First-principles data

| Crystal | Space group | System | Functional | Remark | Result |
|---|---|---|---|---|---|
| trigonal Ba1 O3 Sr2 | P3̄m1 | V_Ba | r2SCAN with HSE06 band edges | further charges may be stable | number of unpaired spins in charge state 0 0.00; number of unpaired spins in charge state -1 1; number of unpaired spins in charge state -2 0.00 |
| tetragonal zinc bromide (ZnBr₂) | I4₁/acd | Li_Zn | r2SCAN+rVV10 with HSE06 band edges | further charges may be stable | PL band width W(300 K) for electron capture by the 0 state 0.59 eV |
| corundum alumina | - | migration of the molybdenum interstitial, +2 charge state, unpaired electrons: 2 | HSE06 | 1 of the search's elastic bands or relaxations gave no result, which could hide a lower path; this method missed its lab check | migration energy barrier in the [0 0 1] direction 3.43 eV |
| orthorhombic Pd1 Sn4 | Ccce | (010) surface, 2 Sn termination above Pd | r2SCAN | - | outward relaxation of surface Sn atoms relative to the slab center -0.10 Å |
| montroydite (HgO) | Pnma | (021) surface, ending in O over 2 Hg, from the bulk band edges | HSE06 | - | ionization potential 6.76 eV |
| trigonal As2 Cs1 K1 Pb2 | P3m1 | - | r2SCAN+rVV10 | - | mean atomic volume 34.8 Å3/atom |
| tetragonal strontium zinc silicate (Sr₂ZnSi₂O₇) | P4̄2₁m | Al_Si | HSE06 | further charges may be stable | (+1/0) defect level above the top of the valence band 0.61 eV; (+1/0) defect level below the bottom of the conduction band 5.20 eV; (0/−1) defect level above the top of the valence band 0.94 eV; (0/−1) defect level below the bottom of the conduction band 4.87 eV |
| CaFe2O4-type magnesium aluminate | - | V_Al, 4c site at fractional coordinates (0.06, 0.25, 0.38), growth optimized for forming this defect | r2SCAN with HSE06 band edges | further charges may be stable | formation energy with the Fermi level at midgap -0.56 eV |
| BaLa2Cr2TiO9 | Cmmm | (110) surface, ending in BaO over CrO2, from the bulk band edges | HSE06 | - | ionization potential 3.60 eV |
| cubic Rh2 Se4 Zn1 | Fd3̄m | Al_Zn, defect formation energy minimized over growth conditions | r2SCAN with HSE06 band edges | - | formation energy with the Fermi level at midgap 0.43 eV |
| CaSc2TiO6 | R3 | Li on Ca's site | DD-RSH-CAM | - | (+1/0) defect level above the top of the valence band 1.82 eV; (+1/0) defect level below the bottom of the conduction band 4.82 eV; (0/−1) defect level above the top of the valence band 1.84 eV; (0/−1) defect level below the bottom of the conduction band 4.81 eV |
| monoclinic Ag2 Ba1 F6 Pd1 | C2/m | Fᵢ, defect formation energy minimized over growth conditions | r2SCAN with HSE06 band edges | further charges may be stable | formation energy with the Fermi level at midgap -0.12 eV |
| Y₁.₅Zr₄.₅FeSb₂ | P6̄2m | random-alloy phase | r2SCAN+rVV10 | The cell didn't keep the structure that is given, since the atoms of one kind of site moved 0.14 Å together, so its values are those of a distorted form | mean magnitude of ms(Zr) inside atomic spheres 0.08 Bohr magnetons; mean magnitude of ms(Fe) inside atomic spheres 2.11 Bohr magnetons |
| Tl2HfI5Cl | I4mm | - | r2SCAN+rVV10 | - | formation energy relative to the convex hull 46 meV atom⁻¹; E_coh per atom 3.26 eV/atom; mass density 6.12 g/cm³; E_form (SOC) -0.985 eV/atom |
| C8H8NO9Pr | P-1 | (1-10) surface, ending in half a plane of H over C, H, HO, 2 H, CO, C and CHO3, from the bulk band edges | HSE06 | 4f levels left out | CBM depth below vacuum 2.45 eV |
| Cu2Ga2SeS3 | C2 | Mg on Ga's site, in the growth that favours it most | r2SCAN with HSE06 band edges | - | formation energy with the Fermi level at midgap 0.10 eV |
| monoclinic As2 Cu1 | P2₁/c | (100) surface, Cu termination above As | r2SCAN | - | specific surface energy 0.40 J/m^2 |
| L21 LaCu₂In | - | (111) surface, Cu termination above In | r2SCAN | - | workfunction 4.00 eV |
| rhombohedral GST124 (GeSb₂Te₄) | R3m | Sb_Ge | r2SCAN+rVV10 with HSE06 band edges | - | (+1/0) defect level above the top of the valence band 0.40 eV; (+1/0) defect level below the bottom of the conduction band 0.00 eV |
| orthorhombic Ge1 N1 Zr3 | Cmcm | (100) surface, Ge1 N1 Zr3 termination above Ge1 N1 Zr3 | r2SCAN | - | outward relaxation of surface Ge atoms relative to the slab center 0.14 Å; outward relaxation of surface N atoms relative to the slab center -0.30 Å |
| tetragonal Cd1 Te2 Zn1 | P4̄m2 | Te_Zn, defect formation energy minimized over growth conditions | r2SCAN+rVV10 with HSE06 band edges | further charges may be stable | formation energy with the Fermi level at midgap 1.48 eV |
| orthorhombic Mg1 Rh3 | Imm2 | (101) surface, 2 Rh termination above MgRh | r2SCAN | - | workfunction 4.70 eV |
| orthorhombic zinc orthovanadate (Zn₃V₂O₈) | Cmce | (010) surface, half a layer of ZnO₂ termination above VO₂ | r2SCAN | - | outward relaxation of surface Zn atoms relative to the slab center -0.65 Å |
| Ca(VₓSc₁₋ₓ)₂O₄ (x = 0.75) | P2₁/c | random-alloy phase | r2SCAN+U | - | mean V–O NN distance 2.05 Å; mean Sc–O NN distance 2.10 Å |